r²SCAN+rVV10 gives the reaction La-O + CH3OH → La-OCH3 + H-O of one molecule with one La-O bond in amorphous La2Si2O7 (at one 2.64 Å bond picked as typical, with the attacked La bonded to 8 O, and the leaving O to 1 Si and 3 La at angles of 94°, 98° and 113° to the bond, at the transition state) (remark: a learned potential made the glass; other bonds change too) a Bader charge of the attacked La of 2.23 e, a Bader charge of the leaving O of -1.46 e, a Bader charge of the molecule's O of -1.26 e and a Bader charge of the transferred H of 0.63 e.